First-principles data

Crystal	Space group	Case	Method	Remark	Result
SrSiS3	Pm-3m	-	mBEEF	-	DOS within ~0.4 eV of EF 0.366 states/eV per atom
Cu7Al6	R-3m	(10-11) facet, 8.3 Å slab	DFT-HSE06	-	DOS within ~0.2 eV of EF 0.277 states/eV per atom
Hf3Mn2Pd	P4/mmm	(110) surface, 4.5 Å film	DFT-HSE06	-	vacuum work function 4.07 eV
Ba4SeTe3	Pmmm	arsenic atom occupying a tellurium lattice site (site 2 of 2), 1 out of 12	DFT-PBEsol	-	net spin magnetization integrated over the cell 1 μ_B; largest local magnetic moment (spin contribution) 0.507 μ_B
TiV2Ir	Ama2	(110) facet, 7.8 Å slab	DFT-PBEsol	-	DOS within ~0.2 eV of EF 1.331 states/eV per atom
thallium(III) fluoride	Pnma	(010) facet, 10.6 Å slab	DFT-HSE06	-	electron affinity (EA) 7.47 eV
MgV2Se4	C2/m	-	DFT-r2SCAN	doubtful: it includes the strain energy of another functional's geometry	enthalpy of formation -0.97 eV atom⁻¹
UBN	Cmcm	(100) surface, 3.5 Å film	r²SCAN+SOC	doubtful: it includes the strain energy of another functional's geometry	surface energy 2.53 J m-2
La6In2NO	Fm-3m	neutral O vacancy, 40-atom cell	DFT-PBEsol	-	DOS within ~0.4 eV of EF 0.685 states/eV per atom
ZrTi2Pt4Si4	Imm2	-	HISS	-	volume 15.3 Å³/atom
Co4IrPtPd2Si4	I-42m	-	MACE-MPA-0 (machine-learned potential)	-	G_Hill 61.47 GPa; E_Hill 164.5 GPa; highest zone-center phonon frequency of the computed cell 344.1 cm-1; Co2PtPdSi2–Co2IrPdSi2 mixing energy (P-4m2 endmembers as reference) -2.633 meV/atom; isotropic Poisson ratio (VRH) 0.338; polycrystalline P-wave velocity 5.149 km/s
NaCl-type uranium antimonide	-	(001) facet, 9.1 Å slab	DFT-r2SCAN	-	vacuum work function 3.62 eV